The point defect Au_Pt× in rhombohedral PtAu (R-3m) (32-atom cell) was studied in DFT (LDA), where its DOS within ~0.4 eV of E_F equals 0.641 states/eV per atom.
rock-salt CdSe was studied in WC (remark: doubtful), where its DOS within ~0.4 eV of E_F equals 0.193 states/eV per atom.
Within DFT (PBE), the point defect Ga_Co in tetragonal Co₄AlSiO₈ (I-4m2) (1 in 8) is found to have a DOS within ~0.4 eV of E_F of 0.459 states/eV per atom, a near-E_F spin polarization of -94.17 %, a total magnetic moment per cell of 22 Bohr magnetons and a largest atomic spin magnetic moment of 2.590 Bohr magnetons.
Within DFT (PBE), the point defect Ni_Co (site 8 of 8) in trigonal Co₄Cu₃ (P3m1) (12.5% Ni) is found to have a DOS within ~0.4 eV of E_F of 0.773 states/eV per atom, a near-E_F spin polarization of -51.14 %, a total magnetic moment per cell of 11.32 Bohr magnetons and a largest atomic spin magnetic moment of 1.598 Bohr magnetons.